First-principles data

Calculations on Li₂O₄ScY [P2/c] with r²SCAN yield an average volume per atom of 11.2 Å3/atom.
With r²SCAN, we obtain for Ru₂Sc [P6₃/mmc] a G of 51 GPa and an E-modulus of 142 GPa.
Calculations on ScRe2 [Fd-3m] with r²SCAN yield a formation energy per atom of -0.35 eV/atom.
With r²SCAN+rVV10, we obtain for Cl₂HSc [C2/m] a formation energy per atom of -1.75 eV/atom.
With r²SCAN, we obtain for CsRbFe2O4 [I-4] an average volume per atom of 17.6 Å3/atom.
With HSE, we obtain for Te₂TlY [R3̄m] a theoretical direct band gap of 1.91 eV.
Calculations on H₂IrLaSb [P6₃/mmc] with r²SCAN yield a formation energy per atom of -0.83 eV/atom.
With r²SCAN, we obtain for CrO₄W [C2/m] a net spin moment of 0.00 Bohr magnetons per atom.